trigonal CuNi3Au3In3 (space group P3m1)
functional: DFT (PBEsol)
volume per atom: 16.5 Å3/atom